Calculations on CuHfP₂ in P4/nmm with MACE-MPA-0 (machine-learned potential) yield a VRH shear modulus G of 63.03 GPa, a Hill-averaged Young's modulus of 161.8 GPa, an elastic stiffness constant C11 of 210.7 GPa, an elastic stiffness constant C12 of 104.8 GPa, an elastic stiffness constant C13 of 73.95 GPa and an elastic stiffness constant C33 of 198.1 GPa.
Calculations on Hf₂V₂W₃ in R3̄m with SevenNet-0 (machine-learned potential) yield a VRH shear modulus G of 13.61 GPa, a Hill-averaged Young's modulus of 39.93 GPa, an elastic stiffness constant C11 of 236.8 GPa, an elastic stiffness constant C12 of 183.2 GPa, an elastic stiffness constant C13 of 188.6 GPa and an elastic stiffness constant C33 of 222.3 GPa.